an unsupported 8-cation-layer (011) slab cleaved from ferroelectric o-ZrO₂ (Pca21) (polar axis c, with 3 H2O taken up on each face and 1 × (H⁺ taken off on the positive face and H⁺ added on the negative face) per 38 Å² cell) was studied in LDA on r2SCAN+rVV10 geometries (remark: not checked against measurements; some molecules are loosely bound and turn easily; sensitive to the arrangement of H), where its vacuum level at the polarization's positive face minus that at its negative face equals -0.78 eV.